Simulation summary

Q: What does r²SCAN+rVV10 give for the etch step F(g) → F (on the site's own Sn), with the surface's Si-Si parted, and Si-F formed, and Sn-F parted (the first reaction of F• near the Sn-Si back bond of (*Si)SnF3; once the site has reacted with 2 F2; Sn in place of the reacting Si atom) on Si(100)-(2×1), with one F on each dimer atom (1.18 nm² cell)?
A: The new Sn–F bond length in the product is 1.89 Å.